DFT results

| formula | case | method | remark | harmonic wavenumber [cm-1] |
|---|---|---|---|---|
| a-SiO2 surface at a coverage of 4.1 OH/nm² | band of the antisymmetric Si-O stretch of O bonded to two Si (mixed with the rock of CH3 bonded to N; antisymmetric N-C stretch of CH3 bonded to N; one mode per cell) at the reacting site after the step O-H* + SiMe2(NMe2)2 → O-SiMe(NMe2)2* + CH4, cell area 1.5 nm² | rev-vdW-DF2 | such values missed their lab check in r2SCAN+rVV10; one small patch, and a learned potential made the glass; the product may have lower forms | 1122 |